Computed values

At the RPA@r²SCAN level, MnFe (space group P4/mmm) (remark: doubtful) shows a mixing energy relative to Fe and Mn in the Fm-3m structure of -12.37 meV per atom.